Calculated properties

Cs2PbF6 (P-3m1), at 6 GPa
functional: DFT (LDA)
calculated E_gap: 3.81 eV

tetragonal PdZr8 (I4/mmm, #139)
functional: DFT-HSE06
cell volume per atom: 21.8 A^3/atom

tetragonal SnCu2MgTe4 (I-42m, #121)
functional: DFT (LDA)
min. optical phonon freq. at Γ (imag. as negative): 41.11 cm^-1

tetragonal NiBaPF (P4/nmm, #129)
functional: HISS
cell volume per atom: 18.9 A^3/atom